DFT results

Task: estimate the r²SCAN+SOC result for V_Au⁰ (site 2 of 4) in Au₃CuSn₄ in P3̄m1, trigonal (48-atom cell, from the pure elements) (remark: doubtful: it includes the strain energy of another functional's geometry).
Answer: E_form 0.53 eV

Task: estimate the mBEEF result for gamma-H₄NBr in P4/nmm, tetragonal.
Answer: theoretical smallest direct gap 5.421 eV

Task: estimate the r²SCAN+SOC result for Sr₂CaLaTe₄ in P2/m, monoclinic.
Answer: mean atomic volume 35.3 Å3/atom

Q: What does GGA-PBEsol give for the (110) surface of Zr2Cu in I4/mmm (6.8 Å film)?
A: The theoretical VBM–CBM gap is 0.00 eV.
In experiments on bulk Zr2Cu (I4/mmm), the band gap is 0 eV (a metal, no gap).

Q: What does GGA-PBEsol give for Ni_Fe⁰ in FeRhNi₂ in I4/mmm, tetragonal (36-atom cell, from the pure elements)?
A: The E_form is 0.28 eV.

Q: What does HSE give for Hg2ZnCdS4 in Cm?
A: The theoretical VBM–CBM gap is 1.22 eV.

Q: What does HSE give for Cl_S (next to 3 In and 1 Mg) in MgMnIn₄S₈ in R3m, rhombohedral (1 in 16) (remark: not the ground state; doubtful: the moment doesn't fit the electron count, so bands are partly filled on this k-mesh)?
A: The theoretical maximum gap around the Fermi energy is 0.921 eV, the theoretical E_LUMO − E_HOMO is 0.000 eV, the net spin magnetic moment per cell is 10 μB and the maximum site-projected spin moment is 4.568 μB.

Q: What does HSE give for Ba₂Y₂AgAuTe₆ in Amm2, orthorhombic?
A: The strong-absorption edge at α = 10 × 10⁴ cm⁻¹ is 2.833 eV, the power reflection coefficient at 589 nm is 27.93 %, the n at 589 nm is 3.240, the imaginary part of the refractive index at 589 nm is 0.084, the n at 193 nm is 1.706 and the imaginary part of the refractive index at 193 nm is 1.921.

Task: estimate the HSE result for the (001) face of TiTaGe in I4/mmm, tetragonal (21.2 Å film) (remark: doubtful: it includes the strain energy of another functional's geometry).
Answer: specific surface energy 1.63 J m⁻²

Task: estimate the HSE result for As_O (site 4 of 4) in La₃InO₆ in Cmc2₁, orthorhombic (1 in 24).
Answer: substitution energy E_sub 5.59 eV

Task: estimate the PET-OMat-S (machine-learned potential) result for Fe_Ni (next to 4 Mn and 8 Ni) in MnNi₆Ga in P4/mmm, tetragonal (1 in 24).
Answer: substitution energy E_sub 0.30 eV

Task: estimate the GGA-PBEsol result for the (101̄1) face of Mo₂Al in P3̄m1, trigonal (11.0 Å film).
Answer: density of states within about 0.2 eV of the Fermi energy 0.605 states/eV per atom

Q: What does r²SCAN give for a (100) slab of MoIr₈ (about 8 Å thick ({110} on the underlying cubic axes))?
A: The theoretical VBM–CBM gap is 0.00 eV.

Task: estimate the HSE result for the (100) surface of YRh3P in I4mm (5.9 Å film) (remark: doubtful: it includes the strain energy of another functional's geometry).
Answer: specific surface energy 1.79 J m⁻²

Q: What does DFT-LDA give for YTiPd₆ in Pmm2, orthorhombic?
A: The density of states within about 0.4 eV of the Fermi energy is 0.521 states/eV per atom.

Q: What does mBEEF give for a sheet of HfBiTe in R-3m (1 layer)?
A: The density of states within about 0.2 eV of the Fermi energy is 0.454 states/eV per atom.